compound	system	functional	remark	electronic energy of the triplet relative to the singlet [eV]
gaseous HfCp(OMe)	name: (cyclopentadienyl)(methoxo)hafnium	B2GP-PLYP-D3(BJ)//ωB97X-D3(BJ)	-	0.22
gaseous HfCl2Br⁻	singlet, anion of: bromodichlorohafnium	B2GP-PLYP-D3(BJ)//ωB97X-D3(BJ)	-	0.53
gaseous HfCpH	name: (cyclopentadienyl)hydridohafnium	r2SCAN-D4//ωB97X-D3(BJ)	a ground state's spin is unsure; a structure keeps a stray imaginary mode	-0.05
gaseous PtCl3⁺	singlet, cation of: platinum trichloride	ωB97M-V//ωB97X-D3(BJ)	-	0.21
gaseous TaS2⁻	singlet, anion of: tantalum disulfide	PBE0-D3(BJ)//ωB97X-D3(BJ)	-	0.14
gaseous Mn(CO)5⁺	singlet, cation of: pentacarbonylmanganese	PBE0-D3(BJ)//ωB97X-D3(BJ)	-	0.43
gaseous Nb(OEt)4⁻	singlet, anion of: tetraethoxoniobium	PBE0-D3(BJ)//ωB97X-D3(BJ)	-	0.36
gaseous ZrS	name: zirconium monosulfide	B2GP-PLYP-D3(BJ)//ωB97X-D3(BJ)	a ground state's spin is unsure	0.03
gaseous ZrFCl2⁻	singlet, anion of: dichlorofluorozirconium	PBE0-D3(BJ)//ωB97X-D3(BJ)	a ground state's spin is unsure	0.02
gaseous NF2⁻	singlet, anion of: nitrogen difluoride	B2GP-PLYP-D3(BJ)//ωB97X-D3(BJ)	-	0.22
gaseous MoCp2Br⁺	singlet, cation of: bromobis(cyclopentadienyl)molybdenum	r2SCAN-D4//ωB97X-D3(BJ)	a ground state's spin is unsure	-0.02
gaseous IrCl2(NH2)	name: amidodichloroiridium	r2SCAN-D4//ωB97X-D3(BJ)	-	0.30